formula, symmetry, system, method, remark, result
AlGaP2S6Se2, "P1, #1", -, r²SCAN, -, enthalpy of mixing ΔH_mix from the P1 end members AlPS3Se and GaPS3Se 0.075 meV/atom
CuAgBiO3, Pc, -, AM05, doubtful: it includes the strain energy of another functional's geometry, E_f -0.59 eV/atom
TaNbW6, Imm2, "(010) surface, 9.0 Å film", GGA-PBEsol, -, electron work function 4.77 eV
Au6Zn8Sn, "R-3, #148", "Zn-site Ga (6-fold site), 1 out of 16", HSE, -, energy of substitution 0.04 eV
KNaCu2Te2, P-3m1, "(11-20) surface, 6.6 Å film", SCAN+rVV10, doubtful: it includes the strain energy of another functional's geometry, surface energy per unit area 0.51 J/m²
ZrAsS(100) surface, "Immm, #71", 5.4-Å-thick slab, r2SCAN+SOC, doubtful: it includes the strain energy of another functional's geometry, surface energy per unit area 1.16 J/m²
Cs4CrSe2S2, C2, -, vdW-DF2, -, largest atomic spin magnetic moment 1.834 μB
LuAu3(100) surface, "Pmmn, #59", 7.4-Å-thick slab, GGA-PBEsol, -, electron work function 4.25 eV